Simulation summary

Q: What does r2SCAN give for Ba2Ga7Sn (space group P-4m2)?
A: The formation enthalpy is -0.5 eV/atom.

Task: estimate the r²SCAN-L result for Pu2Pt2Ge (space group P4/mbm) (remark: not the ground state; doubtful: it includes the strain energy of another functional's geometry).
Answer: formation enthalpy -0.8 eV/atom